First-principles data

Cu(111) with 1.1 I/nm² on the terrace, etch step *Cu + *I → CuI(g) (the Cu is an adatom, and takes I from the terrace), 0.88 nm² surface cell by r²SCAN+rVV10 -> Bader charge of the reacting I atom at the transition state -0.34 e
Ru (#194), substitutional Ti (Ti_{Ru}) by r²SCAN + defect scattering theory -> residual resistivity in the dilute limit (averaged over directions) 3.79 μΩ cm per at.%, residual resistivity in the dilute limit (along a) 4.00 μΩ cm per at.%, residual resistivity in the dilute limit (along c) 3.38 μΩ cm per at.%